formula	space group	system	functional	remark	result
free pair of neutral silicon and argon atoms	-	classical trajectories on the repulsive branch of the lowest potential curve found, at the stated c.m. energy	scalar-relativistic LDA	not checked against measurements	momentum-transfer cross section at 100 eV 3.31 Å²; momentum-transfer cross section at 300 eV 1.75 Å²; momentum-transfer cross section at 1000 eV 0.761 Å²; momentum-transfer cross section at 3000 eV 0.321 Å²
diamond-cubic Ge	Fd-3m	interstitial Mn	r2SCAN with HSE06 band edges	an unsure finite-size correction; a lower state may be missing; spin-orbit coupling matters here, and is left out; less sure for a partly filled d or f shell; a charge may not be stable; this method missed its lab check	double donor level (+/2+) above Ev 0.28 eV; double donor level (+/2+) below Ec 0.48 eV
H/Si(100)-(2×1) (1 ML, one H per dimer atom)	-	C atom (in C6H10; bonded to 3 H and C; one of 2 alike) of reacted 3-hexyne (inserted into a surface Si-Si bond), adsorbed at a surface density of 0.85 × 10¹⁴ per cm²	HSE06 ΔSCF on r2SCAN+rVV10 geometries	other products may be lower	C 1s XPS peak position on a binding-energy scale zeroed at the adsorbate-free surface's vacuum level and calibrated with one measured line 289.53 eV
gas-phase reaction IrCp(CO)2 + NH3 → Ir(NH2)(CO)2 + CpH	-	-	PBE0-D3(BJ)	-	imaginary frequency of the transition state (absolute value) 492 cm⁻¹; d(N-H) of the breaking bond in the transition state 1.567 Å; d(Ir-C) of the breaking bond in the transition state 3.177 Å; r‡(C···H), forming 1.211 Å; r‡(Ir···N), forming 2.058 Å
In2O3 (amorphous)	-	O atom (bonded to 4 In at 2.08 to 2.54 Å), pristine structure from quench run 1	LAK on r2SCAN geometries	such values missed their lab check; a learned potential made the glass	¹⁷O quadrupolar coupling constant C_Q -2.60 MHz
HfO2:Al,Si (antipolar Pbca, Al = 6.25% of cations, Si = 3.12% of cations, compensating V_O = 1.56% of O sites)	-	zero stress, one Hf29Al2SiO63 special quasirandom structure (SQS)	r2SCAN+rVV10	-	average Bader charge per Al atom 2.60 e; average Bader charge per Hf atom 2.73 e; average Bader charge per Si atom 3.30 e; average Bader charge per O atom -1.39 e
non-crystalline InGaZnO4 formed by cooling at 270 kelvin per picosecond	-	O atom (of those within 4 Å) whose 1s level changes most at interstitial H (charge -1)	HSE06 ΔSCF on r2SCAN geometries	not checked against measurements; a learned potential made the glass; without the cell's charged background, about 0.2 eV higher per unit of positive charge; some sites aren't minima in HSE06; some sites include a lasting rearrangement of the glass; most sites probably have a lower form	average O 1s binding energy shift of the 4 O atoms coordinated by 1 In, 1 Ga and 1 Zn, with respect to the O average in the defect-free film -0.19 eV; average O 1s binding energy shift of the 4 O atoms coordinated by 1 In, 1 Ga and 2 Zn, with respect to the O average in the defect-free film -0.34 eV
SiH3(NMe2) adsorbed on bare rutile SnO2(110)	-	molecular adsorbate, areal density 0.78 nm⁻²	rev-vdW-DF2//r2SCAN+rVV10	not checked against measurements; depends on the slab's thickness; at best metastable, as a reacted form is lower in r2SCAN+rVV10	adsorption energy E_ads (negative = exothermic) -1.69 eV